First-principles data

r2SCAN gives a nickel dopant on a palladium site (next to 1 In, 6 Pd and 7 Ti) in Ti2Pd3In in P-3m1, #164 (1 in 18) a substitution energy of 0.39 eV.

LDA predicts that Mo substituting for Pd (site 1 of 4) in Pd20Te7 in R-3 (1 in 20) has a density of states within about 0.4 eV of the Fermi level of 0.529 states/eV per atom.

mBEEF gives a neutral tellurium-on-silver antisite (5-fold site) in Ag3TeS3 in P21/m, #11 (28-atom cell) a density of states within about 0.4 eV of the Fermi level of 0.329 states/eV per atom.

r2SCAN gives a (100)-oriented surface of Li4OBr2 in I4/mmm, #139 (3.9 Å film) a surface energy of 0.38 J/m².

r2SCAN gives a titanium dopant on a vanadium site in Heusler VNi2Ga (1 in 8) a substitution energy of -1.02 eV.

MGGAC predicts that a (10-10)-oriented film of PrCd2 (about 9 Å thick, with Li for the outermost Cd) has a computed band gap of 0.00 eV.

PBEsol gives a (001)-oriented surface of Pb2SO4F2 in C2/c, #15 (4.1 Å film) an electron affinity of 1.88 eV.

HSE06 gives the neutral nickel vacancy in Ni6In2N in Fm-3m, #225 (36-atom cell) (remark: doubtful: the average over energy may be far from the value at the Fermi level itself, and can even change the other way) a density of states within about 0.4 eV of the Fermi level of 0.330 states/eV per atom.

r2SCAN gives a (110)-oriented film of Fe5CoNi4 (about 8 Å thick ({310} on the underlying tetragonal axes), with Mn for the outermost Fe) a density of states within about 0.2 eV of the Fermi level of 0.721 states/eV per atom, a spin polarisation near the Fermi level of -56.74 % and a largest spin moment on one atom of 4.155 μB.

r2SCAN+D3(BJ)-ATM predicts that Rh4Pt5 in I4/mmm, #139 has a volume of 14.5 Å³ per atom.

r2SCAN+D3(BJ)+SOC gives the (11-20) surface of YScAu2Ge2 in P3m1 (8.7 Å film) an ionization energy of 4.01 eV.

LDA gives a (100)-oriented surface of Sc5AsTe5 in C2/m, #12 (18.1 Å film) (remark: doubtful: it includes the strain energy of another functional's geometry) a surface energy of 1.14 J/m².

PBEsol predicts that PtGaAl4 in I41/amd, #141 has a computed band gap of 0.00 eV.

r2SCAN+D3(BJ) gives LaLu3O4Bi4S8 in I4mm, #107 a formation energy of -1.95 eV per atom.

LDA predicts that the (11-20) surface of PtAu3 in R-3m (8.5 Å film) (remark: doubtful: it includes the strain energy of another functional's geometry) has a surface energy of 1.94 J/m².

PET-OMAD-S (machine-learned potential) gives a (001)-oriented surface of WSTe in F-43m, #216 (5.1 Å film) a surface energy of 0.65 J/m².

HSE06 gives a (110)-oriented surface of CsCl-type thorium monoselenide (10.2 Å film) a work function of 2.23 eV.

r2SCAN+rVV10 predicts that a manganese dopant on a hafnium site in HfTiP in P31m, #157 (1 in 9) (remark: doubtful: it includes the strain energy of another functional's geometry) has a substitution energy of 1.62 eV.

LDA gives GaInAs2 in Pmc21 (remark: doubtful: it includes the strain energy of another functional's geometry) a formation energy of -0.23 eV per atom.

r2SCAN predicts that Sn substituting for Ta in KTaO3 in Pm-3m (1 in 8) (remark: doubtful) has a net spin moment of the cell of 0.332 μB and a largest spin moment on one atom of 0.032 μB.

WC gives a (100)-oriented surface of MgPbSe2 in C2/m, #12 (16.2 Å film) (remark: doubtful: it includes the strain energy of another functional's geometry) a surface energy of 0.75 J/m².

r2SCAN predicts that the neutral platinum vacancy (next to 4 Ni and 8 Pt) in CrPt6Ni in P4/mmm, #123 (32-atom cell) (remark: doubtful: the cells may be in different spin or electronic states, so their differences needn't come from the stated change) has a density of states within about 0.4 eV of the Fermi level of 1.113 states/eV per atom and a spin polarisation near the Fermi level of 10.31 %.

r2SCAN+rVV10 gives a (11-20)-oriented surface of cesium hexafluoroaurate(V) in R-3m, #166 (16.1 Å film) an electron affinity of 6.35 eV.

PBEsol gives a (100)-oriented surface of BaGaSbF in P4/nmm, #129 (4.8 Å film) a computed band gap of 0.00 eV.

PBEsol+D3(BJ) gives La2AsSb in P4/mmm, #123 a density of states within about 0.2 eV of the Fermi level of 0.112 states/eV per atom.

vdW-DF3-opt1 predicts that K2SrZn2S4 in C2/m, #12 (remark: doubtful: it includes the strain energy of another functional's geometry) has a formation energy of -1.37 eV per atom.

LDA gives a neutral carbon interstitial in Zr3CN2 in P-6m2, #187 (36-atom cell) a density of states within about 0.4 eV of the Fermi level of 0.277 states/eV per atom.

HSE06+D3(BJ) gives SnPtS2Te2 in Pm, #6 a computed widest gap near the Fermi level of 0.493 eV and a computed gap between filled and empty levels of 0.493 eV.

PBEsol predicts that a cerium dopant on a lanthanum site in LaAlWO6 in P312, #149 (1 in 6) has a substitution energy of 0.72 eV.

PBEsol predicts that the neutral barium vacancy (site 2 of 2) in Ba2NiCu in R3m, #160 (28-atom cell) has a density of states within about 0.4 eV of the Fermi level of 0.826 states/eV per atom.

r2SCAN gives a (10-10)-oriented surface of PbSnPo2 in R-3m, #166 (8.0 Å film) a surface energy of 0.27 J/m².

HISS gives RuRh3 in P63/mmc, #194 a computed band gap of 0.00 eV.